Computed values

La5CoSn [P4/mmm, tetragonal]
functional: SG4
DOS near EF (about ±0.4 eV): 1.176 states/eV per atom

ZrNi4Ga [F-43m, cubic], neutral Ga_Zr center, 24-atom supercell
functional: HSE06
DOS near EF (about ±0.4 eV): 0.502 states/eV per atom

La2Pt3AgGe4 [C222, orthorhombic], Zn_Ge center (site 3 of 3), 1 of 12 replaced
functional: r2SCAN+SOC
DOS near EF (about ±0.4 eV): 0.443 states/eV per atom

AgIn5 [I4/mcm, tetragonal], Sn_In center (9-fold site), 1 of 20 replaced
functional: PBEsol
DOS near EF (about ±0.4 eV): 0.418 states/eV per atom

Ti2SiGe3 [C222, orthorhombic]
functional: HSE06
DOS near EF (about ±0.4 eV): 0.289 states/eV per atom

Sc2Pt9Bi [P4/mmm]
functional: HSE06
DOS near EF (about ±0.4 eV): 0.384 states/eV per atom

Pd3S [Cmcm, orthorhombic], Ag_Pd center (9-fold site), 1 of 24 replaced
functional: r2SCAN
DOS near EF (about ±0.4 eV): 0.468 states/eV per atom

WAl12 [Im-3]
functional: HSE06
DOS near EF (about ±0.4 eV): 0.263 states/eV per atom

Ni2CuAl [R-3m, rhombohedral], Si_Al center, 25% Si-doped
functional: LDA
DOS near EF (about ±0.4 eV): 1.051 states/eV per atom
highest spin moment of any atom: 0.026 μ_B

Ga3Al2P3Sb2 [R3m]
functional: r2SCAN
DOS near EF (about ±0.4 eV): 0.031 states/eV per atom

LaY2IrO7 [Cmcm, orthorhombic]
functional: r2SCAN-L
DOS near EF (about ±0.4 eV): 0.276 states/eV per atom
spin polarization near the Fermi level: -46.80 %
highest spin moment of any atom: 1.100 μ_B

YNbSn [P4/nmm]
functional: PBEsol
DOS near EF (about ±0.4 eV): 0.831 states/eV per atom